First-principles data

Q: What does DFT (PBEsol) give for Ba₂TiTaO₆ (Fm3̄m, No. 225)?
A: The density of states within about 0.2 eV of the Fermi level is 0.215 states/eV per atom, the shear modulus (Hill average) is 106.8 GPa, the Young's modulus (Hill average) is 267.9 GPa, the elastic constant C11 is 333.2 GPa, the elastic constant C12 is 105.3 GPa and the elastic constant C44 is 102.3 GPa.

Task: estimate the optB88-vdW result for VMnIrNi (Pmmm, No. 47) (+1% strain applied along the [100] axis) (remark: doubtful).
Answer: density of states within about 0.2 eV of the Fermi level 0.971 states/eV per atom, mean Fermi velocity 2.905 10⁵ m/s, spin polarisation near the Fermi level -1.05 % and largest spin moment on one atom 2.427 μB

Task: estimate the rev-vdW-DF2 result for Nb7Au (P4/mmm) (remark: doubtful: the average over energy may be far from the value at the Fermi level itself, and can even change the other way).
Answer: density of states within about 0.2 eV of the Fermi level 0.911 states/eV per atom

Task: estimate the optB88-vdW result for Ti₂TaGe₃ (P2/m, No. 10).
Answer: density of states within about 0.2 eV of the Fermi level 0.731 states/eV per atom

Task: estimate the DFT (PBEsol) result for LiBaAgVSe₄ (I4̄, No. 82).
Answer: density of states within about 0.2 eV of the Fermi level 0.431 states/eV per atom, spin polarisation near the Fermi level 99.93 %, shear modulus (Hill average) 13.12 GPa, Young's modulus (Hill average) 35.56 GPa, elastic constant C11 65.14 GPa and elastic constant C12 43.06 GPa

Task: estimate the DFT (PBEsol) result for TaHfInC (P3̄m1, No. 164) (in the TaNbInC lattice).
Answer: density of states within about 0.2 eV of the Fermi level 0.284 states/eV per atom

Task: estimate the DFT (PBEsol) result for TiInSb (P4/nmm, No. 129).
Answer: density of states within about 0.2 eV of the Fermi level 0.848 states/eV per atom, shear modulus (Hill average) 39.53 GPa, Young's modulus (Hill average) 103.3 GPa, elastic constant C11 136.5 GPa, elastic constant C12 89.68 GPa and elastic constant C13 51.11 GPa

Task: estimate the LDA+SOC result for TiMoSi₃C₅ (P3m1, No. 156) (+1% (0001) biaxial strain).
Answer: density of states within about 0.2 eV of the Fermi level 0.327 states/eV per atom

Task: estimate the HSE12 result for PtPd (P6̄m2, No. 187).
Answer: density of states within about 0.2 eV of the Fermi level 1.098 states/eV per atom and mean Fermi velocity 4.357 10⁵ m/s

Q: What does r²SCAN+D3(BJ) give for SnMoS₃Te (P3m1, No. 156) (remark: doubtful)?
A: The density of states within about 0.2 eV of the Fermi level is 0.315 states/eV per atom.

Q: What does HSE06 hybrid DFT give for YCuAs (P6₃/mmc, No. 194)?
A: The density of states within about 0.2 eV of the Fermi level is 0.447 states/eV per atom.

Q: What does HSE06 hybrid DFT give for Au₃SbSe₄ (I4̄2m, No. 121)?
A: The density of states within about 0.2 eV of the Fermi level is 0.056 states/eV per atom.

Task: estimate the r2SCAN meta-GGA result for HfTiZr₆ (Cmmm, No. 65).
Answer: density of states within about 0.2 eV of the Fermi level 1.527 states/eV per atom

Task: estimate the SCAN+rVV10 result for CaSc₂AlO (P4/mmm, No. 123).
Answer: density of states within about 0.2 eV of the Fermi level 0.501 states/eV per atom

Q: What does HSE06 hybrid DFT give for ZrW2N3 (Cm)?
A: The density of states within about 0.2 eV of the Fermi level is 0.257 states/eV per atom.

Task: estimate the optB88-vdW result for Hf3NbC4 (Cmmm).
Answer: density of states within about 0.2 eV of the Fermi level 0.212 states/eV per atom